DFT results

Formula; Case; Functional; Remark; Result
5-layer stack of WSe2 in AbA BaB AcA CaC AcA stacking; sites lettered from the bottom, anions in capitals; rev-vdW-DF2 with spin-orbit coupling; not checked against measurements; "EC − E_vac,top at 0.56 of the Γ→K path -4.127 eV; layer-resolved CBM weight (layer 1, numbered bottom to top) 10 %; layer-resolved CBM weight (layer 2, numbered bottom to top) 44 %; layer-resolved CBM weight (layer 3, numbered bottom to top) 32 %; layer-resolved CBM weight (layer 4, numbered bottom to top) 10 %; layer-resolved CBM weight (layer 5, numbered bottom to top) 4 %"
a 5-layer stack of MoS2 in AbA CaC AbA CaC AcA stacking; sites lettered from the bottom, anions in capitals; HSE06 on r2SCAN+rVV10 geometries; not checked against measurements; "K-valley conduction band edge Ec relative to the vacuum level on the upper side -4.218 eV; layer-resolved CBM weight (layer 1, numbered bottom to top) 0.00 %; layer-resolved CBM weight (layer 2, numbered bottom to top) 50 %; layer-resolved CBM weight (layer 3, numbered bottom to top) 0.00 %; layer-resolved CBM weight (layer 4, numbered bottom to top) 50 %; layer-resolved CBM weight (layer 5, numbered bottom to top) 0.00 %"
a 5-layer stack of BN in Ab Bc Ca Ab Ba stacking; sites lettered from the bottom, anions in capitals; HSE06 on r2SCAN+rVV10 geometries; not checked against measurements; "conduction band minimum at M relative to the top vacuum level -0.997 eV; layer-resolved CBM weight (layer 1, numbered bottom to top) 2 %; layer-resolved CBM weight (layer 2, numbered bottom to top) 8 %; layer-resolved CBM weight (layer 3, numbered bottom to top) 24 %; layer-resolved CBM weight (layer 4, numbered bottom to top) 43 %; layer-resolved CBM weight (layer 5, numbered bottom to top) 23 %"
5-layer stack of WS2 in AbA BcB CbC AcA CbC stacking; sites lettered from the bottom, anions in capitals; HSE06 on r2SCAN+rVV10 geometries; not checked against measurements; "K-valley conduction band edge Ec relative to the vacuum level on the upper side -3.852 eV; layer-resolved CBM weight (layer 1, numbered bottom to top) 0.00 %; layer-resolved CBM weight (layer 2, numbered bottom to top) 0.00 %; layer-resolved CBM weight (layer 3, numbered bottom to top) 0.00 %; layer-resolved CBM weight (layer 4, numbered bottom to top) 100 %; layer-resolved CBM weight (layer 5, numbered bottom to top) 0.00 %"